- RbCa2Cl5 (space group Immm), (100) surface, 10.5 Å film: GGA-PBEsol surface energy σ 0.31 J m⁻²
- In3 Ir1 (space group No. 63), (010) face, thickness t = 9.6 Å: optPBE-vdW (remark: doubtful: it includes the strain energy of another functional's geometry) surface energy σ 0.77 J m⁻²
- Mg3 Y2 (space group No. 123), (110) face, thickness t = 10.5 Å: PET-MAD-S 1.6 (machine-learned potential) surface energy σ 0.92 J m⁻²
- HfTe4 (space group P4/mcc), (110) surface, 18.4 Å film: r²SCAN surface energy σ 0.14 J m⁻²
- Hf5 Ni1 Ru4 (space group No. 123), (101) face, thickness t = 12.5 Å: r2SCAN+rVV10 (remark: doubtful: it includes the strain energy of another functional's geometry) surface energy σ 3.10 J m⁻²
- Ge1 Mn1 Sc1 (space group No. 139), (001) face, thickness t = 20.1 Å: PET-OMat-S (machine-learned potential) surface energy σ 0.68 J m⁻²
- C7 Nb10 (space group No. 12), (110) face, thickness t = 9.7 Å: GGA-PBEsol surface energy σ 3.86 J m⁻²
- Cu1 Pd2 Ta1 (space group No. 139), (100) face, thickness t = 5.8 Å: GGA-PBEsol surface energy σ 2.50 J m⁻²
- Al3 Ni2 Ta1 (space group No. 123), (110) face, thickness t = 8.1 Å: HISS+SOC (remark: doubtful: it includes the strain energy of another functional's geometry) surface energy σ 2.14 J m⁻²
- Ge2 Nd1 Ru2 (space group No. 139), (100) face, thickness t = 6.3 Å: GGA-PBEsol surface energy σ 2.07 J m⁻²
- Co4Al5Si (space group C2/m), (010) surface, 4.0 Å film: GGA-PBEsol surface energy σ 2.05 J m⁻²
- Mg2 S2 Te3 Zn3 (space group No. 160), (11-20) face, thickness t = 4.2 Å: GGA-PBEsol surface energy σ 0.26 J m⁻²
- O2 Zr3 (space group No. 167), (10-11) face, thickness t = 6.9 Å: r²SCAN surface energy σ 1.77 J m⁻²
- As1 N1 V3 (space group No. 63), (110) face, thickness t = 5.9 Å: HSEsol (remark: doubtful: it includes the strain energy of another functional's geometry) surface energy σ 2.15 J m⁻²
- Co1 Ir2 Ru3 (space group No. 164), (10-10) face, thickness t = 9.2 Å: GGA-PBEsol surface energy σ 3.20 J m⁻²
- Al4 Cu2 Ir2 Ru1 (space group No. 119), (100) face, thickness t = 8.1 Å: GGA-PBEsol surface energy σ 0.51 J m⁻²
- Ni1 Ti3 (space group No. 63), (001) face, thickness t = 4.1 Å: GGA-PBEsol surface energy σ 1.97 J m⁻²
- Al4 In1 Sb5 (space group No. 119), (100) face, thickness t = 8.8 Å: rev-vdW-DF2 (remark: doubtful: it includes the strain energy of another functional's geometry) surface energy σ 0.64 J m⁻²
- Al4 Mo2 Sc1 (space group No. 139), (101) face, thickness t = 16.5 Å: r²SCAN surface energy σ 1.89 J m⁻²
- CaTiN2 (space group Pmmn), (100) surface, 5.4 Å film: GGA-PBEsol surface energy σ 1.43 J m⁻²
- Si2 Ta2 V1 (space group No. 127), (100) face, thickness t = 6.4 Å: N12 surface energy σ 3.18 J m⁻²
- Ge1 Nb1 Pt1 (space group No. 11), (010) face, thickness t = 3.9 Å: HSE (remark: doubtful: it includes the strain energy of another functional's geometry) surface energy σ 1.81 J m⁻²
- La5 Sb6 Y1 (space group No. 12), (010) face, thickness t = 13.6 Å: HSE (remark: doubtful: it includes the strain energy of another functional's geometry) surface energy σ 0.99 J m⁻²
- TbTlSe2 (space group R-3m), (11-20) surface, 6.2 Å film: GGA-PBEsol surface energy σ 0.71 J m⁻²
- Mg6 N1 Si2 (space group No. 225), (111) face, thickness t = 14.6 Å: DFT-LDA (remark: doubtful: it includes the strain energy of another functional's geometry) surface energy σ 0.84 J m⁻²
- RuB (space group P-6m2), (11-20) surface, 7.1 Å film: r2SCAN+SOC (remark: doubtful: it includes the strain energy of another functional's geometry) surface energy σ 3.14 J m⁻²
- TaW6 (space group I4/mmm), (101) surface, 9.4 Å film: optB86b-vdW (remark: doubtful: it includes the strain energy of another functional's geometry) surface energy σ 4.27 J m⁻²
- Al1 B1 N2 (space group No. 160), (11-20) face, thickness t = 4.3 Å: LAK (remark: doubtful: it includes the strain energy of another functional's geometry) surface energy σ 1.72 J m⁻²
- Au7Ag5 (space group C2/m), (010) surface, 8.6 Å film: HSE (remark: doubtful: it includes the strain energy of another functional's geometry) surface energy σ 1.02 J m⁻²
- Ge2 Mn1 Ni1 Y1 (space group No. 119), (100) face, thickness t = 6.0 Å: HSE (remark: doubtful: it includes the strain energy of another functional's geometry) surface energy σ 1.59 J m⁻²
- Sc3FeIn3Ge2 (space group P-62m), (10-10) surface, 6.1 Å film: DFT-LDA (remark: doubtful: it includes the strain energy of another functional's geometry) surface energy σ 1.25 J m⁻²
- Ba1 Pd1 Zn2 (space group No. 63), (001) face, thickness t = 11.3 Å: GGA-PBEsol surface energy σ 0.80 J m⁻²